Relaxed structures from a DFT study of the gas-phase abstraction Ru(cod)(CO)3 + NH2 → Ru(cyclo[CH2CH2CHCHCH2CHCHCH])(CO)3 + NH3; cod: 1,5-cyclooctadiene

They can include metastable forms and fragments. Learned potentials proposed many of the starting structures.

The products' complex (11 C, 14 H, 1 N, 3 O and 1 Ru atoms, doublet), relaxed in ωB97X-D3(BJ):
30
pbc="F F F"
Ru 0.921 0.289 -0.894
C -0.341 -1.89 -0.165
H 0.153 -2.844 -0.388
C -0.717 -1.047 -1.317
H -0.584 -1.599 -2.255
C -2.101 -0.365 -1.271
H -2.618 -0.542 -2.227
H -2.721 -0.863 -0.51
C -2.053 1.15 -1.016
H -2.031 1.686 -1.978
H -2.971 1.491 -0.502
C -0.841 1.585 -0.219
H -0.523 2.623 -0.367
C -0.39 0.953 0.934
H 0.304 1.501 1.578
C -1.05 -0.241 1.61
H -0.869 -0.144 2.69
H -2.142 -0.186 1.466
C -0.506 -1.571 1.146
H -0.189 -2.287 1.91
H 1.932 -0.61 2.009
C 0.706 1.183 -2.558
O 0.587 1.708 -3.568
C 2.173 -1.027 -1.504
O 2.904 -1.775 -1.97
C 2.311 1.403 -0.141
O 3.117 2.075 0.316
N 2.148 -0.173 2.9
H 2.955 0.424 2.752
H 2.435 -0.908 3.537

The reactants' complex (11 C, 14 H, 1 N, 3 O and 1 Ru atoms, doublet), relaxed in ωB97X-D3(BJ):
30
pbc="F F F"
Ru 1.343 0.253 -0.366
C 0.242 -1.739 -0.093
H 0.749 -2.471 -0.73
C -0.649 -0.873 -0.717
H -0.755 -0.97 -1.8
C -1.829 -0.22 -0.016
H -2.664 -0.184 -0.73
H -2.151 -0.866 0.815
C -1.515 1.193 0.474
H -1.704 1.897 -0.35
H -2.193 1.486 1.3
C -0.069 1.361 0.898
H 0.212 2.415 1.008
C 0.671 0.444 1.707
H 1.449 0.896 2.332
C 0.069 -0.834 2.294
H 0.556 -1.044 3.258
H -0.992 -0.659 2.536
C 0.224 -2.066 1.388
H -0.576 -2.805 1.586
H 1.17 -2.573 1.63
C 1.263 0.428 -2.27
O 1.207 0.51 -3.415
C 2.85 -0.911 -0.009
O 3.749 -1.576 0.232
C 2.336 1.855 -0.267
O 2.919 2.835 -0.173
N -2.079 1.133 -3.201
H -2.67 1.832 -3.668
H -1.164 1.252 -3.655
